## tetragonal Ga3GeNiY (space group I4mm, #107)
r2SCAN+rVV10 results
bulk modulus B0: 97 GPa

## tetragonal ordered Hf0.125Zr0.875MoO4 (space group I-42m, #121)
r2SCAN+U results
bulk modulus B0: 271 GPa

## tetragonal LiNbNiO4 (space group P4322, #95)
r2SCAN+U results
bulk modulus B0: 110 GPa

## trigonal NSc2 (space group P-3m1, #164)
DFT (r2SCAN) results
bulk modulus B0: 103 GPa

## cubic VW3 (space group Fm-3m, #225)
DFT (PBEsol) results
bulk modulus B0: 296 GPa

## Ag4Bi2O5 (space group Pnna)
DFT (r2SCAN) results
bulk modulus B0: 42 GPa

## monoclinic HfLi2O3 (space group C2/c, #15)
r2SCAN+rVV10 results
bulk modulus B0: 120 GPa

## Sr4MnTi3O12 (space group Im-3m)
r2SCAN+U results
bulk modulus B0: 189 GPa

## triclinic O40Sn3Ti16V (space group P1, #1)
DFT (r2SCAN) results
bulk modulus B0: 191 GPa

## orthorhombic Ag6SnZn (space group Amm2, #38)
DFT (r2SCAN) results
bulk modulus B0: 94 GPa

## CuTaS3 (space group Pnma)
DFT (r2SCAN) results
bulk modulus B0: 49 GPa

## orthorhombic B6Nb2Ti3 (space group Cmmm, #65)
DFT (PBEsol) results
bulk modulus B0: 253 GPa

## TaCd8Zn7Si16P32 (space group I-4)
DFT (r2SCAN) results
bulk modulus B0: 88 GPa

## Lu2Si2O7 (space group C2/m)
DFT (r2SCAN) results
bulk modulus B0: 160 GPa

## monoclinic ordered Hg0.5Cd0.5Te0.5Se0.5 (space group Cc, #9)
r2SCAN+rVV10 results
bulk modulus B0: 47 GPa

## Hg4SeS3 (space group Pmn21)
DFT (r2SCAN) results
bulk modulus B0: 56 GPa